Computed values

1. MnCoIr6 [P4/mmm]: r²SCAN Im ε_inter at ħω = 0.5 eV 167, Im ε_inter at ħω = 0.75 eV 106, Im ε_inter at ħω = 1 eV 73, Im ε_inter at ħω = 1.25 eV 57, Im ε_inter at ħω = 1.5 eV 47, Im ε_inter at ħω = 2 eV 39
2. Mn₃Ir [P4/mmm]: r²SCAN Im ε_inter at ħω = 3 eV 19, Im ε_inter at ħω = 5 eV 11
3. WPt₉Al₂ [P4/mmm]: r²SCAN Im ε_inter at ħω = 3 eV 22, Im ε_inter at ħω = 5 eV 6.9
4. Sr₃Ge₂N₂ [P2₁/m]: r²SCAN Im ε_inter at ħω = 0.5 eV 2.7, Im ε_inter at ħω = 0.75 eV 0.58, Im ε_inter at ħω = 1 eV 0.24, Im ε_inter at ħω = 1.25 eV 1.2, Im ε_inter at ħω = 1.5 eV 1.7, Im ε_inter at ħω = 2 eV 2.7
5. Ba₂CuAu₆Bi [C2/m]: r²SCAN Im ε_inter at ħω = 3 eV 8.5, Im ε_inter at ħω = 5 eV 5.4
6. LiSn₃I₈ [R3̄m]: r²SCAN+rVV10 Im ε_inter at ħω = 3 eV 2.8, Im ε_inter at ħω = 5 eV 9.6
7. ScMgPdAl [F4̄3m]: r²SCAN Im ε_inter at ħω = 3 eV 11, Im ε_inter at ħω = 5 eV 8.7
8. Ba₂PtIrN₂ [Pmmm]: r²SCAN Im ε_inter at ħω = 0.5 eV 20, Im ε_inter at ħω = 0.75 eV 13, Im ε_inter at ħω = 1 eV 13, Im ε_inter at ħω = 1.25 eV 5.9, Im ε_inter at ħω = 1.5 eV 3.8, Im ε_inter at ħω = 2 eV 4.5
9. Y₅GeP₄ [I4/m]: r²SCAN Im ε_inter at ħω = 0.5 eV 18, Im ε_inter at ħω = 0.75 eV 11, Im ε_inter at ħω = 1 eV 15, Im ε_inter at ħω = 1.25 eV 13, Im ε_inter at ħω = 1.5 eV 11, Im ε_inter at ħω = 2 eV 8.0
10. CaRh₂Al₂ [P4/mbm]: r²SCAN Im ε_inter at ħω = 3 eV 10, Im ε_inter at ħω = 5 eV 7.6
11. ordered MgIn₃.₇₅Ga₀.₂₅ [P4/mmm]: r²SCAN Im ε_inter at ħω = 0.5 eV 201, Im ε_inter at ħω = 0.75 eV 155, Im ε_inter at ħω = 1 eV 106, Im ε_inter at ħω = 1.25 eV 55, Im ε_inter at ħω = 1.5 eV 30, Im ε_inter at ħω = 2 eV 13
12. SrInAl [C2/m]: r²SCAN Im ε_inter at ħω = 3 eV 17, Im ε_inter at ħω = 5 eV 3.7